silicon dangling bond back-bonded to three nitrogen atoms near the interface of Si₃N₄ on polar Al₀.₂₅Ga₀.₇₅N faces, 1.0 Å into the amorphous Si3N4 from interface 2, the N face, (000-1), of Al0.25Ga0.75N against Si3N4
functional: HSE06
remark: one site in one model; this method missed its lab check
vertical transition level relative to the valence band maximum of Al₀.₂₅Ga₀.₇₅N, q = 0 → -1: 4.48 eV
E_rel (q: 0 → -1, after the vertical transition): 1.04 eV
vertical transition level relative to the valence band maximum of Al₀.₂₅Ga₀.₇₅N, q = -1 → 0: 2.19 eV
E_rel (q: -1 → 0, after the vertical transition): 1.25 eV
ΔQ between the relaxed geometries of charge states 0 and -1: 2.3 amu^½ Å